Calculated properties

LuVO₄ in C2/c, monoclinic, Pt(Lu) center, substitution level 1/4; r2SCAN meta-GGA; total magnetic moment per cell 1 Bohr magnetons; largest single-site spin moment (m_max) 0.506 Bohr magnetons
Y₅HfP₆ in C2/m, monoclinic, (010) surface, 17.6 Å thick layer; DFT-LDA; density of states N(E) averaged over approximately EF ± 0.2 eV 0.199 states/eV per atom
PbSnSSe in Pm, monoclinic, ultrathin sheet, 1L; r2SCAN+rVV10; energy of cleavage 0.60 J m⁻²
Sn₈Si₇C in Cm, monoclinic, Hᵢ⁰ center, supercell of 48 atoms; DFT (PBEsol); largest host-atom relaxation distance 1.861 Å
Al₂AsSb in R3̄m, rhombohedral; PET-OMat-S (machine-learned potential) (remark: without LO-TO splitting); highest optical phonon frequency at Γ 284 1/cm
Y3MnAl3Ge2 in P-62m; r2SCAN meta-GGA (remark: doubtful); Debye temperature (elastic) 438.5 K
Ni₃AuO in Pm3̄m, cubic, Cl(O) center, substitution level 1/7; DFT (PBEsol); density of states N(E) averaged over approximately EF ± 0.4 eV 1.308 states/eV per atom
Mg₂Zn₂S₃Te in Cm, monoclinic, (010) surface, 4.0 Å thick layer; DFT (PBEsol); surface energy γ 0.35 J m⁻²
Hf₃Co₂Cu in P4/mmm, tetragonal, (110) surface, 8.9 Å thick layer; r2SCAN meta-GGA; average nearest-neighbor distance ⟨dNN⟩ 2.583 Å; distance between the top and bottom atomic planes of the slab 6.787 Å; minimum nearest-neighbour distance 2.480 Å
AlIn₅Ga₆O₁₈ in P1, triclinic; HSEsol; energy at which optical absorption first reaches 10 per micrometre 4.712 eV; optical reflectivity at a wavelength of 589 nm 7.410 %; n at 589 nm 1.748; k at 589 nm 0.000; n at 193 nm 1.857; k at 193 nm 0.452
Ti2Cr2C3N in R-3m; r2SCAN+rVV10; E_f -0.69 eV atom⁻¹
IrGaO₄ in I4₁md, tetragonal, V(Ir)⁰ center, 24-atom supercell, referenced to the pure elements; DFT (PBEsol); ΔEf 7.66 eV
Y₅Zr₃N₈ in R3̄m, rhombohedral, V(N)⁰ center (next to 3 Y and 3 Zr), 32-atom supercell, referenced to the pure elements; PET-OMat-S (machine-learned potential); ΔEf 4.11 eV
Ni in Fm-3m, (111) surface, 14.0 Å film; r2SCAN meta-GGA; magnetization M 0.75 μ_B/atom
GaSbO₄ in Pnc2, orthorhombic; DFT (PBEsol) (remark: doubtful); mh* (harmonic average over directions) 2.639 mₑ
Zr8Sn3SiGe4 in Cm; r2SCAN meta-GGA; E_f -0.72 eV atom⁻¹
Hf₄MnRh₃ in P4/mmm, tetragonal, (110) surface, 6.8 Å thick layer; HISS (remark: doubtful); workfunction 4.12 eV
MgGa₃ in Pm3̄m, cubic, (111) surface, 9.5 Å thick layer; r2SCAN+SOC; workfunction 3.93 eV
CaGe₂ in P3̄m1, trigonal, V(Ge)⁰ center (site 3 of 4), supercell of 36 atoms; r2SCAN meta-GGA; density of states N(E) averaged over approximately EF ± 0.4 eV 0.181 states/eV per atom
Hf₂Zr₂S₇Se in Cm, monoclinic; PET-OMAD-S+D3(BJ) (machine-learned potential); E_f -1.66 eV atom⁻¹
MnP-type NiSi, (001) surface, 13.8 Å thick layer; HSEsol; workfunction 4.56 eV; vs measured: NiSi (Pnma): work function 4.82 eV
ScGaAl₄N₆ in P3m1, trigonal, O(N) center (site 2 of 6), substitution level 1/24; TPSS (remark: doubtful: the moment doesn't fit the electron count, so bands are partly filled on this k-mesh); total magnetic moment per cell 0.875 Bohr magnetons; largest single-site spin moment (m_max) 0.148 Bohr magnetons
YNi₃Si₃ in I4/mmm, tetragonal, V(Ni)⁰ center (5-fold site), supercell of 28 atoms; DFT (PBEsol); density of states N(E) averaged over approximately EF ± 0.4 eV 0.426 states/eV per atom
Ba₂SrGa in P4/mmm, tetragonal, K(Ba) center, substitution level 1/16; HSE06 hybrid DFT (remark: doubtful: it includes the strain energy of another functional's geometry); substitutional energy 0.84 eV
RuSn₂ in I4/mcm, tetragonal, Cd(Ru) center, substitution level 1/8; r2SCAN meta-GGA; substitutional energy 0.44 eV
L21 ScNi₂Al, (110) surface, 6.3 Å thick layer; r2SCAN meta-GGA; workfunction 4.08 eV
Cu₂ZnAl₂ in Pmmn, orthorhombic, (100) surface, 6.1 Å thick layer; HSE06 hybrid DFT; calculated bandgap energy 0.00 eV
Pd₂Au₇CuSn₆ in Pm, monoclinic, Ag(Au) center (site 5 of 7), 7.14% Ag substitution; HSE06 hybrid DFT (remark: doubtful: the cells may differ in a second way, such as a distortion that only some of them made, so their differences needn't come from the stated change); density of states N(E) averaged over approximately EF ± 0.4 eV 0.278 states/eV per atom
CoCu₂ in Fm3̄m, cubic, (111) surface, 9.4 Å thick layer; DFT (PBEsol); surface energy γ 1.21 J m⁻²
HInO₂ in P2₁3, cubic, Pb(In) center, substitution level 1/8; HISS; calculated HOMO-LUMO energy gap ΔEHL 0.788 eV; total magnetic moment per cell 1 Bohr magnetons; largest single-site spin moment (m_max) 0.231 Bohr magnetons
Cs2MoCl4I2 in I4/mmm, neutral Cl vacancy, 36-atom cell, from the pure elements; DFT (PBEsol); ΔEf 1.92 eV
B2 TiRu, W(Ru) center, substitution level 1/16; r2SCAN meta-GGA; cell parameter a 3.072 Å; average distance from the dopant site to its 8 nearest neighbors 2.662 Å; relative change in volume per atom 0.515 %